DFT results

1. WSi2 (tungsten disilicide) (I4/mmm, #139), C11b phase, tensile loading in the [100] direction with the other stresses relaxed, hydrostatic pressure fixed at 8 GPa, stress and strain measured from the hydrostatically loaded state: RPBE true stress at 1% tensile strain 4.01 GPa, true stress at 2.5% tensile strain 9.58 GPa, true stress at 5% tensile strain 17.9 GPa, true stress at 7.5% tensile strain 25.0 GPa, true stress at 10% tensile strain 31.0 GPa, true stress at 12.5% tensile strain 35.9 GPa
2. dissociation of adsorbed RuO into adsorbed Ru and O on Ru(10-11): rev-vdW-DF2 Ru–O distance in the transition state, breaking bond 2.36 Å, modulus of the imaginary harmonic frequency of the transition structure on a rigid slab 181 cm-1, Q_ads^TS (Bader, net) -0.75 e, change in forward activation energy on including zero-point energy -0.02 eV